First-principles data

Formula & Space group & System & Theory & Remark & Result \\
\hline
amorphous GaZnO_x (Ga/Zn = 1/2) & - & O atom (bonded to 1 Ga and 3 Zn at 1.88 to 2.15 Å) (the higher in coupling of 2 such), pristine structure from quench run 3 & HSE06 on r2SCAN geometries & such values missed their lab check; a learned potential made the glass & ¹⁷O quadrupolar coupling constant C_Q -2.25 MHz \\
ordered Mg$_{0.125}$Zn$_{0.875}$Se & No. 216 & $\mathrm{Sb_{Mg}}$, atomically ordered alloy & DD-RSH-CAM & - & most positive stable charge 3 e; minimum stable charge state -1 e \\
SiCH3 adsorbed on Ni-terminated δ-Ni2Si(100) (axes b < a < c) precovered with 13.4 Si per nm² & - & 1.05 nm² surface supercell & rev-vdW-DF2 & this method missed its lab check on clean surfaces & E$_{form}$ (ref. CH$_{4}$(g), SiH$_{4}$(g), H$_{2}$(g)) -0.24 eV; ΔE$_{ads}$ relative to the clean surface (positive = weaker adsorption) 0.54 eV \\
gaseous CuO(hfac) & - & hfac: hexafluoroacetylacetonate & r2SCAN-D4//ωB97X-D3(BJ) & the singlet is spin-contaminated, so the true gap may be twice this & singlet–triplet gap (E$_{S}$ − E$_{T}$) 30.6 kJ/mol \\
ZrBr4* + AlCl2* → AlBrCl2* + ZrBr3* on the Al-terminated (110) surface of D0₂₃ ZrAl3 & - & - & harmonic transition-state theory on RPBE//rev-vdW-DF2 & - & log10 of the forward rate constant in site⁻¹ s⁻¹ at 200 °C and unit coverages 3.9; log10 of the forward rate constant in site⁻¹ s⁻¹ at 300 °C and unit coverages 5.4; log10 of the forward rate constant in site⁻¹ s⁻¹ at 400 °C and unit coverages 6.5; log10 of the reverse rate coefficient in s⁻¹ per surface site at 300 °C, for unit coverages of the reacting species 8.3 \\
HfF$_{4}$ surface with (100) orientation & - & ligand transfer F* + SiCl4 → Cl* + SiFCl3, which hands Cl to a top Hf atom (originally bonded to 6 F; already with 2 Cl in place of as many F), simulation cell with a 1.52 nm² cross-section parallel to the surface & HSE06-D3(BJ)//r2SCAN+rVV10 & r2SCAN+rVV10 missed its lab check on barriers & reaction barrier with respect to the adsorbed reactant 1.40 eV; apparent activation barrier relative to the separated reactants 0.96 eV; overall activation barrier including product desorption (maximum energy increase from any state to a subsequent one) 1.40 eV \\
gaseous In(O2CH)3 & - & name: tris(formato)indium & binary-encounter-Bethe (BEB) theory on G0W0 levels//ωB97X-D3(BJ) & not checked against measurements & total ionization cross section at an incident electron energy of 100 eV 18.6 Å²; total ionization cross section at an incident electron energy of 200 eV 16.3 Å²; total ionization cross section at an incident electron energy of 500 eV 10.3 Å²; total ionization cross section at an incident electron energy of 1000 eV 6.48 Å² \\
HfSiO4 & I41/amd & Mn on Hf's site, charge -2, spin 5/2, about D2d symmetry, nucleus: Mn with 8 O at 2.17 to 2.42 Å, part of the defect and with the most spin & HSE06 & not checked against measurements & C$_{Q}$(⁵⁵Mn) 32.3 MHz; η$_{EFG}$ 0.00 \\
ferroelectric orthorhombic HfO$_{2}$ & - & $\mathrm{Mg_{Hf}}$, spin state with total moment 0 μB for defect charge 0 and 1 μB for defect charge -1 & HSE06 & one charge is never the lowest (negative U); one vibration describes it poorly; such values missed their lab check & effective harmonic phonon energy of the q = 0 potential energy curve in the 0/-1 configuration coordinate diagram 75 meV; Huang–Rhys factor for lattice relaxation after the charge-state change 0 → -1, evaluated in charge state -1 120; effective harmonic phonon energy of the q = -1 potential energy curve in the 0/-1 configuration coordinate diagram 33 meV \\
the reaction CH3C(CH2)O* → CH2C(CH2)O* + H* on Pt(111) & - & - & r2SCAN+rVV10//rev-vdW-DF2 & not checked against measurements & reaction energy E$_{rxn}$, non-interacting separate adsorbates -0.44 eV \\
4H-CSi & - & $\mathrm{F_{C}}$–$\mathrm{Ti_{Si}}$ center, 0 charge state in 4H, slightly distorted from Cs to C1 symmetry & r²SCAN & - & bond length r(F–Si) in the defect centre 1.614 Å; total spin moment m$_{spin}$ 1 μ_B \\
NiSi & No. 62 & potassium diffusing by the vacancy mechanism, substitutional on the Si site, paired with a Si vacancy, b < a < c setting & RPBE on r2SCAN geometries & not checked against measurements; the host rearranges differently round the pair and the lone vacancy & solute–vacancy binding enthalpy at 0 K (positive when the pair is bound) 0.90 eV \\
GaInO$_{4}$Zn & No. 160 & $\mathrm{Si_{O}}$, ordered model, O site with 1×Zn + 3×In coordination, q = +4 e, Si moves off the site into a vacancy-plus-interstitial-like geometry & r2SCAN + T-matrix & not checked against measurements; the defect's scattering is probably a little low; a charged defect's resonance can depend on the cell's size; the real, disordered material conducts heat much less well; rough, as an atom is too loosely held to be harmonic & lowest-lying phonon scattering resonance frequency, phase-shift derived, sharp or broad 1.1 THz \\
Ge(100)-(2×1):H (one H on each dimer atom) with 1.6 H per nm² replaced by F & - & reaction H(surface) + HF(g) → F(surface) + H2(g), simulation cell with a 1.28 nm² cross-section parallel to the surface & RPA@PBEsol//r2SCAN+rVV10 & r2SCAN+rVV10 missed its lab check on metals & integral reaction energy at this coverage, averaged from zero coverage -0.34 eV \\
monoclinic Ga$_{2}$O$_{3}$ & - & $\mathrm{Be_{Ga}}$–$\mathrm{Li_{Ga}}$ center, charge 0, spin 1/2, on the Ga site with 4 O at a mean 1.84 Å and the Ga site with 4 O at a mean 1.84 Å, about C1 symmetry, nucleus: O with 1 Be at 1.65 Å and 2 Ga at 1.86 to 2.06 Å, 2.32 Å from the atom with the most spin & HSE06 & - & site-projected net spin of p character (PAW sphere) 0.276 electrons \\
gas-phase DEA channel WF$_{5}$(OH) + e⁻ → WF$_{5}$⁻ + OH & - & - & CCSD(T)//ωB97X-D3(BJ) & not checked against measurements & thermodynamic threshold energy at 0 K 1.73 eV \\
wurtzite GaN & No. 186 & $\mathrm{Fe_{Ga}}$–$\mathrm{Li_{Ga}}$ center, charge 0, spin 5/2, about C1 symmetry, nucleus: Ga with 4 N at 1.93 to 1.95 Å, 5.54 Å from the atom with the most spin & DD-PBE0 on HSE06 geometries & the ground state is unsure; may be spin-contaminated & nuclear quadrupole coupling constant (NQCC) of gallium-69 13.6 MHz; spin-up minus spin-down electron count in the atom's Voronoi cell -0.005 electrons \\
bare (001) surface of C54-TiSi$_{2}$ & - & C atom (bonded to N and 3 C) of intact adsorbed Ta(NtBu)(NEt2)3, at a coverage of 0.64/nm² & r2SCAN ΔSCF on r2SCAN+rVV10 geometries & its lab check passed, but had no case like this; the thin slab distorts; the surface is metastable, as it has a lower form; partly dissociated, with a bond stretched by over 18%; at best metastable, as a reacted form is lower; a bond of the surface opens & binding energy of the C 1s photoemission line (zero at the Fermi level, calibrated using one measured line) 286.56 eV \\
rutile O$_{2}$Sn & - & $\mathrm{Ag_{Sn}}$, spin state with total moment 2 μB for defect charge -1 and 1 μB for defect charge -2 & HISS & such values missed their lab check & optical ionization energy (vertical) for electron detrapping from charge -2 1.88 eV; photon energy of vertical emission on hole capture at charge -2, if radiative 2.17 eV \\
hydroxylated hexagonal La$_{2}$O$_{3}$(0001) surface with 10.0 OH/nm² & - & band of the symmetric La-O stretch of OH bonded to Hf and two La (mixed with the antisymmetric La-O stretch of O bonded to Hf and three La; skeletal bend at Hf bonded to two Cl and four O; one mode per cell) at the reacting site after the step O-HfCl3* + H2O → O-HfCl2(OH)* + HCl (earlier: HfCl4 binds at O-H and loses Cl as HCl), cell covering 1.2 square nanometres & rev-vdW-DF2 & such values missed their lab check in r2SCAN+rVV10; one of several forms of this termination; the product may have lower forms; less sure, as it couples to atoms that were held & harmonic vibrational frequency 314 1/cm \\
clean (111) surface of iridium & - & band of the antisymmetric N-C stretch of CH3 bonded to N (mixed with the rock of CH3 bonded to N; the 2nd highest in wavenumber of 3 such; one mode per cell) at the reacting site after the step Ti(NMe2)4 → Ti(NMe2)3* + NMe2*, cell covering 1.0 square nanometres & r2SCAN+rVV10 & such values missed their lab check in r2SCAN+rVV10; the product may have lower forms & harmonic vibrational frequency 1132 1/cm \\
monoclinic O$_{2}$Zr & - & $\mathrm{Si_{Zr}}$–$\mathrm{Sr_{Zr}}$ center, charge -1, spin 1/2, about C1 symmetry, nucleus: Zr with 7 O at 2.08 to 2.27 Å, 2.27 Å from the atom with the most spin & r2SCAN on HSE06 geometries & this charge is never the stable one; the isotropic part is numerically unsure by about 3 MHz; the isotropic part lacks core polarization; in a test radical the isotropic part was over 25% off the all-electron value & isotropic ⁹¹Zr HFCC 9.78 MHz \\
clean TiN(100) surface & - & C atom (in C4H10N; bonded to 2 H, N and C; one of 2 alike) of the adsorbed product of the step Ta(NtBu)(NEt2)3 → Ta(NtBu)(NEt2)2* + NEt2*, at a coverage of 0.86/nm² & r2SCAN ΔSCF on r2SCAN+rVV10 geometries & not checked against measurements; the product may have lower forms; the hole is probably overscreened in this small cell & core-level C 1s binding-energy shift (relative to C bonded to 2 H, N and C in gaseous Ta(NtBu)(NEt2)3, a mean over 6 such atoms, after adding the adsorbate-free surface's work function) -1.74 eV; final-state (screening) part of the C 1s shift (relative to C bonded to 2 H, N and C in gaseous Ta(NtBu)(NEt2)3, a mean over 6 such atoms, after adding the adsorbate-free surface's work function) -1.63 eV \\
AlAs & No. 216 & compressed along the [111] axis, cell otherwise free to relax & GGA-PBEsol & past the first instability in r2SCAN & true compressive stress at 20% compression 18.9 GPa; true compressive stress at 21.1% compression 18.9 GPa; true compressive stress at 22% compression 18.7 GPa; true compressive stress at 23% compression 18.5 GPa; true compressive stress at 24% compression 17.7 GPa \\